First-principles data

According to r2SCAN+rVV10, AgNbCl$_6$ [R$\bar{3}$] has a density of 3.59 g/cm3, an energy above the lowest-energy combination of other phases of -1 meV per atom and an E$_{coh}$ per atom of 3.58 eV per atom. At the r2SCAN level, ordered In$_{0.5}$Al$_{0.5}$F$_2$ [I4/mcm] shows a density of 4.41 g/cm3, an energy above the lowest-energy combination of other phases of 39 meV per atom and an E$_{coh}$ per atom of 4.75 eV per atom. At the r2SCAN level, Li$_3$TaO$_4$ (trilithium tantalate) [I4/mmm] shows a density of 6.20 g/cm3 and an E$_{coh}$ per atom of 5.66 eV per atom. At the PBEsol level, LuCd2In [P4/mmm] shows a density of 9.66 g/cm3 and a total density of states (TDOS) at E$_F$ of 0.58 per eV per atom.